When Ca2Pd3Si [No. 166] is calculated with DFT-HSE06, the DOS near EF (about ±0.4 eV) is 0.246 states/eV per atom.